Computed values

Crystal & Space group & Case & Functional & Remark & Isotropic ²⁵Mg hyperfine coupling a [MHz] & Axial ²⁵Mg hyperfine coupling b (A∥ = a + 2b) [MHz] \\
\hline
AlN & - & C_N-Mg_Al complex, charge 0, spin 1, about Cs symmetry, nucleus: Mg with 3 N at 1.99 Å and 1 C at 2.24 Å, part of the defect, 2.24 Å from the atom with the most spin & PBEsol on HSE06 geometries & the ground state is unsure; the isotropic part lacks core polarization & -0.12 & -1.39 \\
MgO & - & S_O center, charge +1, spin 1/2, about D2h symmetry, nucleus: Mg with 5 O at 1.94 to 2.14 Å and 1 S at 2.32 Å, 2.32 Å from the atom with the most spin, mean of 4 alike & PBEsol on HSE06 geometries & the isotropic part lacks core polarization & 0.89 & -0.41 \\
alpha-quartz GeO₂ & - & Mg_Ge center, charge +1, spin 3/2, about C2 symmetry, nucleus: Mg with 4 O at 1.90 to 1.97 Å, part of the defect, 1.97 Å from the atom with the most spin & DFT-HSE06 & a lower, rearranged state exists; the ground state is unsure; the isotropic part lacks core polarization & 4.54 & -0.06 \\
θ-Al₂O₃ & - & Mg_Al-Si_Al complex, charge +1, spin 1/2, on the Al site with 4 O at a mean 1.77 Å and the Al site with 6 O at a mean 1.93 Å, about C1 symmetry, nucleus: Mg with 6 O at 1.98 to 2.12 Å, part of the defect, 2.12 Å from the atom with the most spin & DD-PBE0 on HSE06 geometries & HSE06, which gave the structure, may spread the hole too far; the isotropic part lacks core polarization & 1.62 & -0.27 \\
beta-Ga2O3 & C2/m & Mg on Ga's site next to Zn on Ga's site, charge -1, spin 1/2, on the Ga site with 4 O at a mean 1.84 Å and the Ga site with 6 O at a mean 2.00 Å, about C1 symmetry, nucleus: Mg with 6 O at 2.01 to 2.14 Å, part of the defect, 2.07 Å from the atom with the most spin & DFT-HSE06 & the isotropic part lacks core polarization & 2.20 & -0.28 \\
cubic BN & - & Mg_B-Si_B complex, charge +1, spin 1/2, about Cs symmetry, nucleus: Mg with 4 N at 1.82 to 1.85 Å, part of the defect, 1.84 Å from the atom with the most spin & PBEsol on HSE06 geometries & the isotropic part lacks core polarization & 2.45 & -2.82 \\
baddeleyite-type HfO₂ & - & Mg_Hf-Cuᵢ complex, charge +2, spin 1/2, about C1 symmetry, nucleus: Mg with 7 O at 2.02 to 2.44 Å and 1 Cu at 2.49 Å, part of the defect, 2.15 Å from the atom with the most spin & r2SCAN on HSE06 geometries & the isotropic part lacks core polarization & 2.08 & -0.26 \\
4H-CSi & P6₃mc, #186 & Mg_Si-P_Si complex, 4H polytype, charge +1, spin 1, on the quasi-cubic site of Si and the quasi-cubic site of Si, about C1 symmetry, nucleus: Mg with 4 C at 2.08 to 2.15 Å, part of the defect, 2.15 Å from the atom with the most spin & DFT-HSE06 & the isotropic part lacks core polarization & 7.64 & 1.82 \\
diamond (C) & - & Mg_C-Cᵢ complex, charge -1, spin 1/2, about Cs symmetry, nucleus: Mg with 11 C at 1.88 to 2.58 Å, part of the defect, 3.57 Å from the atom with the most spin & r2SCAN on HSE06 geometries & the isotropic part lacks core polarization & -0.16 & 0.08 \\
monoclinic ZrO2 & P21/c & Mg on Zr's site next to N on O's site, charge +2, spin 1/2, on the O site with 3 Zr at a mean 2.09 Å, about C1 symmetry, nucleus: Mg with 4 O at 1.94 to 2.03 Å and 1 N at 2.03 Å, part of the defect, 2.03 Å from the atom with the most spin & PBEsol on HSE06 geometries & the isotropic part lacks core polarization & -12.5 & -1.39 \\
AsGa & - & Mg_Ga-Hᵢ complex, charge -1, spin 1/2, about Cs symmetry, nucleus: Mg with 1 H at 2.08 Å and 4 As at 2.53 to 2.58 Å, part of the defect, 2.08 Å from the atom with the most spin & DD-PBE0 on HSE06 geometries & this charge is never the stable one; not fully relaxed; the isotropic part lacks core polarization & -2.88 & -0.27 \\